DFT results

- GaCuSr2O3S (space group P4/nmm, tetragonal), strained +5.4% in shear between [001] and [110]: HSE06 mean electron mass 0.30 m_e
- Nb4Ti2ZrHfGe4 (space group Amm2, orthorhombic): TM density of states within about 0.4 eV of the Fermi level 0.564 states/eV per atom
- TiW3C2Ge2 (space group P3m1, trigonal): PET-MAD-S 1.6 (machine-learned potential) shear modulus (Hill average) 87.92 GPa, Young's modulus (Hill average) 227.9 GPa, elastic constant C11 277.8 GPa, elastic constant C12 118.9 GPa, elastic constant C13 153.0 GPa, elastic constant C33 276.0 GPa
- Sn4SiCGe4 (space group P1), -0.5% biaxial strain in the (001) plane: PBEsol energy relative to the unstrained cell 0.573 meV/atom, mean in-plane stress, positive in tension -0.660 GPa
- Ta3ReS6Se2 (space group Imm2), +3% biaxial strain in the (010) plane, other dimensions held: HISS density of states within about 0.4 eV of the Fermi level 0.291 states/eV per atom
- BeMn3Te4 (space group P-4m2): HSE06 calculated band gap 2.45 eV
- InAu2PdCo (space group P3m1, trigonal): vdW-DF-C09 density of states within about 0.4 eV of the Fermi level 1.012 states/eV per atom, largest spin moment on one atom 1.851 μB
- PtCo6Ni (space group P-6m2, hexagonal): PBEsol shear modulus (Hill average) 120.9 GPa, Young's modulus (Hill average) 311.6 GPa, elastic constant C11 418.2 GPa, elastic constant C12 178.2 GPa, elastic constant C13 141.4 GPa, elastic constant C33 458.1 GPa